DFT results

Within PBEsol on HSE06 geometries, C on Si's site next to N on C's site in 4H-SiC (P63mc) (4H polytype, charge 0, spin 1/2, on the hexagonal site of C and the quasi-cubic site of Si, about Cs symmetry, nucleus: C with 4 Si at 1.88 to 1.90 Å, 4.41 Å from the atom with the most spin) is found to have an A$_{iso}$(¹³C) of 19.0 MHz, an anisotropic ¹³C HFC A$_{aniso}$ (A∥ = A$_{iso}$ + 2A_aniso) of 1.83 MHz and an integrated spin magnetization in the atom's Voronoi volume of 0.019 electrons.